We ran DFT (PBEsol) on the point defect Ti_Ta in Zr2TaMoC4 (space group P1, #1) (1 in 4) and found that its substitutional energy is -0.36 eV.